crystal & symmetry & case & theory & vibrational energy ħω of Cl in the fixed host (lower of two modes across the path) [meV] & vibrational energy ħω of Cl in the fixed host (higher of two modes across the path) [meV] \\
\hline
Ni2Al3 & P-3m1 & Cl migration by the interstitial mechanism, at the highest saddle for diffusion within the (001) plane, Cl next to 1 Ni and 4 Al & r2SCAN & 24 & 30 \\